Calculated properties

Crystal & System & Theory & Remark & Ga 1s binding energy shift in the initial-state approximation, relative to the Ga mean in the pristine film [eV] & Defect-induced initial-state shift in the Ga 1s binding energy of the same atom [eV] \\
\hline
reduced-density amorphous InGaZnO₄ (ρ = 5.24 g cm⁻³) & Ga atom (bonded to 4 O; 3.77 Å from the defect) at an O vacancy holding two H (charge 0; as two H on metals; the missing O was bonded to 2 Ga and 1 Zn; nearest metals Ga at 1.7 Å, Ga at 1.9 Å, Zn at 3.4 Å, In at 3.9 Å and Ga at 4.1 Å) & r2SCAN meta-GGA & not checked against measurements; a learned potential made the glass; with the core hole its sign may differ & 0.27 & 0.05 \\